compound, case, method, remark, shortest Mn-Mn bond length in the cluster [angstrom], closest contact with a surface Te atom [angstrom], Q_Bader of the cluster [e], "cluster-projected net spin moment, Hirshfeld scheme [Bohr magnetons]", energy to detach the cluster from the support with its shape held frozen (positive if bound) [eV]
supported Mn_5 cluster on a single layer of MoTe2, lowest flat-lying form, r2SCAN+rVV10, its magnetic state differs between methods; the flat form isn't level, 2.58, 2.61, 1.52, 6.7, 3.17